DFT results

BiSb3STe5 (Pm, monoclinic), -1.2% uniaxial strain parallel to [001] by rVV10 -> energy relative to the unstrained structure 0.446 meV atom⁻¹, uniaxial stress σ (positive in tension) -0.365 GPa
D022 vanadium trialuminide (I4/mmm, tetragonal), -0.8% uniaxial strain parallel to [100] by MACE-MPA-0 (machine-learned potential) -> energy relative to the unstrained structure 0.243 meV atom⁻¹, uniaxial stress σ (positive in tension) -0.688 GPa
SnGe3Si6 (Imm2, orthorhombic), (100) plane strained biaxially by +1.5% by r2SCAN -> energy relative to the unstrained structure 5.787 meV atom⁻¹, average in-plane stress (tensile positive) 2.735 GPa
alpha′-Ag3In (Pm-3m, cubic), +1% uniaxial strain parallel to [111] by PET-OMAD-S (machine-learned potential) -> energy relative to the unstrained structure 0.459 meV atom⁻¹, uniaxial stress σ (positive in tension) 0.877 GPa
BP (P-6m2), -1% uniaxial strain along [1-100] by GFN1-xTB (tight binding) -> energy relative to the unstrained structure 1.765 meV atom⁻¹, uniaxial stress σ (positive in tension) -3.556 GPa
BaSrMgB2S6 (Cm, monoclinic), (100) plane strained biaxially by +2% by PBEsol -> energy relative to the unstrained structure 5.616 meV atom⁻¹, average in-plane stress (tensile positive) 2.047 GPa
beta-beryllium oxide, +3% uniaxial strain parallel to [100] by MACE-MPA-0+D3(BJ) (machine-learned potential) -> energy relative to the unstrained structure 5.570 meV atom⁻¹, uniaxial stress σ (positive in tension) 8.357 GPa
rock-salt lead selenide (Fm-3m, cubic), (110) plane strained biaxially by -1% by r²SCAN+rVV10 -> energy relative to the unstrained structure 1.899 meV atom⁻¹, average in-plane stress (tensile positive) -1.065 GPa
CsAg2RhF6 (R-3, rhombohedral), +1.6% uniaxial strain parallel to [11-20] by r²SCAN+rVV10+SOC -> energy relative to the unstrained structure 0.346 meV atom⁻¹, uniaxial stress σ (positive in tension) 0.412 GPa
YHBrI (P63mc, hexagonal), +1% uniaxial strain parallel to [0001] by LDA -> energy relative to the unstrained structure 0.146 meV atom⁻¹, uniaxial stress σ (positive in tension) 0.286 GPa
SrCaAl2Si2O8F2 (C2), -2.25% biaxial strain in the (010) plane by PBEsol -> energy relative to the unstrained structure 9.426 meV atom⁻¹, average in-plane stress (tensile positive) -6.262 GPa
Na2BeGeSe3S (P1, triclinic), (001) plane strained biaxially by +1.5% by PBEsol -> energy relative to the unstrained structure 2.278 meV atom⁻¹, average in-plane stress (tensile positive) 1.061 GPa